TiNbO₄ (Pc, No. 7) by r²SCAN+U -> modulus of rigidity (G) 73 GPa, elastic modulus 193 GPa
Hg₃W₈Se₁₆ (P3̄m1, No. 164) by r²SCAN+rVV10 -> volume 22.7 Å3/atom
VO2F (Pmm2) by r²SCAN+U -> crystallographic density D_x 2.93 g cm⁻³, formation energy with respect to competing phases 61 meV atom⁻¹
In4S3 (Pnma), temperature: 900, bands: hse06, carriers: holes, doping: 19 by strained cells' levels (r²SCAN, without spin-orbit coupling) -> DP constant for holes 3.0 eV
Li₂Cu (Fmmm, No. 69), spin-orbit: if heavy by isotropic Eliashberg theory in r²SCAN -> superconducting critical temperature T_c from the isotropic Eliashberg equations 0.0 K
CaV₂O₆ (I4mm, No. 107) by G₀W₀@r²SCAN (remark: or more) -> maximum eigenvalue of the G0W0 electron effective mass tensor 50 m_e
ordered InTe₀.₅S₂.₅ (Pnma, No. 62) by HSE -> calculated band-gap energy 1.11 eV
BaMgBe₄ (P6/mmm, No. 191), (101̄2) slab by GGA-PBEsol -> surface energy γ 1.01 J/m2
InSbSeS₂ (P3m1, No. 156) by HSE06+D3 -> absolute Raman efficiency of the dominant line above 50 cm⁻¹ at the HSE06 level 9290.3 10⁻⁹ per cm and steradian, HSE06-calculated total Raman efficiency S_tot for shifts above 50 cm⁻¹ without LO lines 40583.2 10⁻⁹ per cm and steradian, area of the dominant Raman line normalised to that of the whole spectrum, from the HSE06 hybrid functional 23 %, HSE06 maximum zone-center phonon frequency without the non-analytical term correction 297 cm-1
ordered In₀.₂Ga₀.₄Al₀.₄Sb (C2, No. 5) by a fit to the RPA's screening (on r²SCAN's bands) -> reciprocal screening length 1.13 Å⁻¹
MgNi₂Ga (P6₃/mmc, No. 194), no spin by r²SCAN -> crystallographic density D_x 6.37 g cm⁻³, E_coh 3.73 eV/atom, electronic density of states at the Fermi level N(E_F) 0.514 per eV per atom
TiRu₄Si₃ (I4₁/amd, No. 141), (110) slab by r²SCAN -> E_vac − E_F 4.77 eV